Computed values

We ran PBE+SOC on CdAg (Fd-3m, No. 227) and found that its density of states N(E) averaged over approximately EF ± 0.2 eV is 0.250 states/eV per atom and its mean magnitude of the group velocity on the Fermi surface is 14.78 10⁵ m/s.